Calculated properties

Within transition-state theory on r2SCAN+rVV10, the etch step *WO2Cl + *Cl → WO2Cl2(g) (the W is an adatom, and takes Cl from the terrace) on W(110) + 0.9 Cl nm⁻² (terrace) (simulation cell with a 1.13 nm² cross-section parallel to the surface) (remark: not checked against measurements; a higher saddle may lie on the way; the products lie above the transition state) is found to have a lg(k/s⁻¹) at 25 °C, reactant state an intermediate of -1.2, a lg(k/s⁻¹) at 250 °C, reactant state an intermediate of 4.8 and a lg(k/s⁻¹) at 600 °C, reactant state an intermediate of 8.0.
The reaction In(CH3)2* → InCH3* + CH3* (decomposition of an adsorbed fragment; the group's CH3 moves to a surface Ge atom that is bonded to its site, and its In atom bonds to a surface Ge atom that is two bonds from its site) at neighbouring atoms of two dimers in one row (Ge-In(CH3)2 and Ge-CH3) on otherwise uncovered germanium (001) surface with 2×1 periodicity (cell cross-section 2.56 nm² parallel to the surface) was studied in transition-state theory on rev-vdW-DF2//r2SCAN+rVV10 (remark: r2SCAN+rVV10 missed its lab check on barriers; a lower path may exist; the surface rearranged as it relaxed), where its log10 of the rate constant in s⁻¹ at 300 °C equals 6.2, its log10 of the rate constant in s⁻¹ at 400 °C equals 7.1 and its log10 of the rate constant in s⁻¹ at 500 °C equals 7.7.
Within transition-state theory on HSE06-D3(BJ)//r2SCAN+rVV10 with a ωB97M-V cluster correction, the reaction O-H* + SiH2(NHtBu)2 → O-SiH(NHtBu)2* + H2 (first ligand exchange) on amorphous SiO2 surface with 4.1 OH groups per square nanometer (calculated in a cell of 1.45 square nanometers) (remark: r2SCAN+rVV10 missed its lab check on barriers; one patch of a glass that a learned potential made) is found to have a log10 of the first-order rate constant in s⁻¹ for barrier crossing from the adsorbed state at 100 °C of -11.7, a log10 of the first-order rate constant in s⁻¹ for barrier crossing from the adsorbed state at 200 °C of -6.7, a log10 of the first-order rate constant in s⁻¹ for barrier crossing from the adsorbed state at 300 °C of -3.4 and a log10 of the first-order rate constant in s⁻¹ for barrier crossing from the adsorbed state at 400 °C of -1.1.
Within transition-state theory on r2SCAN+rVV10, the reaction NH3(g) → NH2* + H* (dissociative adsorption; NH2 goes to the Ga atom and H to the N atom) at two bonded surface atoms (bare Ga and bare N) on Al0.25Ga0.75N(10-10) surface without adsorbates (cell cross-section 1.29 nm² parallel to the surface) (remark: this method missed its lab check on barriers; one random arrangement of the alloy; the adsorbed state is at another site) is found to have a log₁₀ of the first-order rate constant for reaction from the adsorbed state, in s⁻¹, at 700 °C of 7.8, a log₁₀ of the first-order rate constant for reaction from the adsorbed state, in s⁻¹, at 900 °C of 8.7 and a log₁₀ of the first-order rate constant for reaction from the adsorbed state, in s⁻¹, at 1100 °C of 9.4.